compound & space group & case & method & remark & result \\
\hline
hexagonal La2O3 & P-3m1 & interstitial H next to interstitial H, in its lowest form at each charge & DFT-HSE06 & not checked against measurements & transition level above valence band (+2/0) 3.16 eV; pressure coefficient of the transition level's height above the valence band (+2/0) -48 meV/GPa; pressure coefficient of the transition level's depth below the conduction band (+2/0) 53 meV/GPa \\
HCOOH* → HCO* + OH* on Mo(110) precovered with 5.3 Br atoms/nm² & - & slab area 1.12 × 10⁻¹⁴ cm² per cell & RPBE//rev-vdW-DF2 & the layer rearranges into a higher form than its reference, and a lower one may exist; the reactant is unbound in this method, so this means little & activation barrier from the adsorbed reactant 0.30 eV \\
dipolar dissociation (DD) channel e⁻ + SiClBr → Br⁻ + [SiCl]⁺ + e⁻ (gas phase) & - & - & r2SCAN-D4//ωB97X-D3(BJ) & not checked against measurements & thermochemical threshold energy at 0 K 7.93 eV \\
a-SiO$_{2}$ terminated by OH at an areal density of 4.1 nm⁻² & - & band of the Hf-N stretch of N bonded to two C and Hf (mixed with the rock of CH3 bonded to N; the 2nd highest in wavenumber of 3 such; one mode per cell) at the reacting site after the step O-H* + Hf(NEtMe)4 → O-Hf(NEtMe)3* + HNEtMe, computational cell 1.5 nm² in area & rev-vdW-DF2 & one small patch, and a learned potential made the glass; the product may have lower forms & mean length of the stretching bonds 2.025 Å \\
substitutional Mo on the Al site at the Σ5(310)[001] symmetric tilt grain boundary of CsCl-type NiAl & - & solute concentration per unit boundary area: 3.86 nm⁻² & LAK + Landauer transport & the same calculation in r2SCAN missed its lab check on pure metals' clean boundaries; may not be converged & specific resistance added to the clean boundary's 0.511 fΩ m²; specific resistance 1.11 fΩ m²; mean electron reflection probability 52.5 %; Landauer conductance per area 0.4741 ×10¹⁵ S/m² \\
α-SnO & P4/nmm & H on O's site & DD-RSH-CAM + a hydrogenic model with r2SCAN's band mass & an unsure finite-size correction; the host's gap may be too wide; this method missed its lab check & transition level above valence band (+1/0) 0.49 eV; transition level below conduction band (+1/0) 0.01 eV \\
Ir(111) (clean surface) & - & ordered monolayer of the thiol C18H38S (R-SH → RS* + ½ H2, R = octadecyl), 2-molecule cell, 4.49 molecules/nm² & rev-vdW-DF2 & not checked against measurements & work function of the uncoated surface 5.79 eV \\
gaseous IrF3⁺ & - & doublet, cation of: iridium trifluoride & ωB97X-D3(BJ) & a ground state's spin is unsure & harmonic wavenumber (mode 1 of 6 in ascending order) 168 cm-1; harmonic wavenumber (mode 2 of 6 in ascending order) 186 cm-1; harmonic wavenumber (mode 3 of 6 in ascending order) 187 cm-1; harmonic wavenumber (mode 4 of 6 in ascending order) 796 cm-1; harmonic wavenumber (mode 5 of 6 in ascending order) 796 cm-1; harmonic wavenumber (mode 6 of 6 in ascending order) 797 cm-1 \\
free pair of neutral magnesium and germanium atoms & - & lowest state found, referenced to the free atoms & scalar-relativistic r2SCAN & not checked against measurements & interaction energy (0.2 Å apart) 7350.1 eV; interaction energy (0.25 Å apart) 4648.8 eV; interaction energy (0.3 Å apart) 3042.8 eV; interaction energy (0.35 Å apart) 2062.4 eV; interaction energy (0.4 Å apart) 1439.9 eV; interaction energy (0.45 Å apart) 1035.6 eV \\
amorphous hydrogenated silicon carbide (a-SiC:H) containing 42 at.% hydrogen (Si$_{40}$C$_{44}$H$_{60}$ model) & - & reaction Si-H + NH3 → Si-NH2 + H2 of one molecule with one Si-H bond, at one 1.5 Å Si–H bond selected for a low product energy, attacked Si coordinated by 1 H and 3 C, leaving H by 1 Si & r2SCAN+rVV10 & this method missed its lab check on reaction energies; the glass is a bond-switching model & free energy of reaction (each gas at 1 bar, with the by-product removed to the gas, 25 °C) -0.39 eV; free energy of reaction (each gas at 1 bar, with the by-product removed to the gas, 400 °C) -0.25 eV; free energy of reaction (each gas at 1 bar, with the by-product removed to the gas, 900 °C) -0.12 eV \\
InGaZnO$_{4}$ (amorphous, 6.9 surface OH per nm²) & - & surface O atom (bonded to Ga, and to Si of the adsorbate; 0.4 Å below the adsorbate-free surface's top heavy atom; one of 2 alike) beside the adsorbed product of the step O-H* + O-Si(SiCl3)Cl2* → (O)2Si(SiCl3)Cl* + HCl (earlier: Si2Cl6 binds at O-H and loses Cl as HCl; SiCl3 = trichlorosilyl), areal coverage of 0.86 per square nanometer & r2SCAN ΔSCF on r2SCAN+rVV10 geometries & its lab check passed, but had no case like this; one small patch, and a learned potential made the glass; the surface is metastable, as it has a lower form; the product may have lower forms & core-level O 1s binding energy (from the vacuum level of the adsorbate-free surface, calibrated to one measured line) 535.98 eV; core-level O 1s binding-energy shift (relative to the substrate's own line) 1.44 eV; initial-state part of the O 1s shift (relative to the substrate's own line) 0.51 eV; final-state (screening) part of the O 1s shift (relative to the substrate's own line) 0.93 eV \\
interstitial H defect in the near-interface region of a HfO$_{2}$/SiO$_{2}$/Si$_{0.75}$Ge$_{0.25}$(001) stack with the Si$_{0.75}$Ge$_{0.25}$ strained to match Si & - & 0.5 Å from interface 4 on the Si$_{0.75}$Ge$_{0.25}$ side, bottom Si$_{0.75}$Ge$_{0.25}$(001) surface in contact with SiO$_{2}$, bound to 1 Si in the +1 charge state and 1 Si in the -1 state & DFT-HSE06 & one site in one model & net spin moment (charge state +1) 0.00 μB; length of the H atom's shortest bond, to Si (charge state +1) 1.49 Å; intrinsic atomic orbital (IAO) charge of the H atom (charge state +1) -0.11 e \\
Nb on Zr's site in free-standing monolayer 1T-ZrSe2 & - & - & dielectric-dependent range-separated hybrid r2SCAN & - & highest stable charge 1 e; lowest stable charge -2 e \\
NbN & P-6m2 & Cu migration by the vacancy mechanism, on Nb's site, paired with a vacancy of Nb & optB86b-vdW on r2SCAN geometries & not checked against measurements; activation energies built on it missed their lab check & migration barrier (within the (001) plane) 2.34 eV; upper bound on the migration barrier (in all three dimensions) 3.65 eV; top of the highest hop in which the guest moves (above the lowest guest-vacancy pair) 0.87 eV \\
CH$_{3}$OH* dissociation to CH$_{3}$O* + H* at the (111) surface of platinum & - & - & optB88-vdW//rev-vdW-DF2 & the same calculation in rev-vdW-DF2 missed its lab check & activation barrier from the adsorbed reactant 0.83 eV; energy of the transition state relative to the gas-phase reactant 0.23 eV \\
gaseous V(NMe2)4⁻ & - & triplet, anion of: tetrakis(dimethylamido)vanadium & ωB97X-D3(BJ) & - & Hirshfeld charge on the V atom 0.40 e; Hirshfeld charge on each dimethylamido ligand -0.35 e; Hirshfeld spin population on the V atom 1.78; Hirshfeld spin population on each dimethylamido ligand 0.05 \\
gaseous Rh(NMe2)2 & - & name: bis(dimethylamido)rhodium & PBE0-D3(BJ)//ωB97X-D3(BJ) & not checked against measurements; a ground state's spin is unsure & adiabatic ionization energy 6.60 eV; adiabatic electron affinity 0.95 eV; anion vertical detachment energy 0.99 eV \\
a-InZnO (In:Zn = 1:3) & - & O atom (bonded to 1 In and 3 Zn; 3.83 Å from the defect) at interstitial H (charge -1; as a hydroxyl; nearest metals Zn at 2.2 Å, Zn at 2.4 Å, Zn at 2.4 Å, Zn at 2.4 Å and Zn at 2.4 Å) & LAK on r2SCAN geometries & such values missed their lab check; a learned potential made the glass; it may ionize in a larger cell; metals trap two of the electrons, and in HSE06 such forms are almost never as stable as charge +1 & quadrupole coupling C_Q of ¹⁷O -1.66 MHz \\
tetragonal rutile tin dioxide & - & Cu-on-Sn substitution & DD-RSH-CAM & - & distance from the Cu atom to its nearest neighbour, O (charge -2) 2.06 Å; displacement of the Cu atom from the lattice site (charge -2) 0.00 Å \\
gas-phase reaction Al(SiMe3)3 → Al(SiMe3)2 + SiMe3 & - & - & a collision-limit estimate on PBE0-D3(BJ) & not checked against measurements & log10 of an upper bound on the high-pressure rate constant in s⁻¹ (200 °C) -10.1; log10 of an upper bound on the high-pressure rate constant in s⁻¹ (300 °C) -5.0; log10 of an upper bound on the high-pressure rate constant in s⁻¹ (400 °C) -1.4 \\
gas-phase dissociative ionization e⁻ + SiMe3(dmae) → SiMe2(dmae) + CH3⁺ + 2 e⁻ & - & dmae: 2-dimethylaminoethoxo & ωB97M-V//ωB97X-D3(BJ) & not checked against measurements & thermochemical threshold energy at 0 K 13.76 eV \\
Au_5 supported on CH$_{3}$-passivated Si(111), every top-layer Si atom capped by a single CH$_{3}$ & - & lowest-energy isomer identified, without surface reaction & rev-vdW-DF2 & the same calculation in r2SCAN+rVV10 missed its lab check; may include a change of the surface itself; a larger cell may hold a lower, longer shape & binding energy per atom against isolated adatoms (positive if bound) 1.46 eV; energy to detach one atom as an isolated adatom 1.83 eV \\
reaction chd* → cyclo[CH2CHCHCHCHCH]* + H* on Si-terminated tetragonal MoSi2(112) & - & chd: 1,3-cyclohexadiene & rev-vdW-DF2 & this method missed its lab check & activation barrier from the adsorbed reactant 1.44 eV; energy of the transition state relative to the gas-phase reactant -0.56 eV \\
the transition state of the gas-phase ligand exchange Pt(MeCp)(CH3)3 + AlCl3 → Pt(MeCp)(CH3)2Cl + Al(CH3)Cl2 & - & singlet path & ωB97X-D3(BJ) & - & Al-C distance (forming bond) 1.98 Å; Al-C Mayer bond order (forming bond) 0.93 \\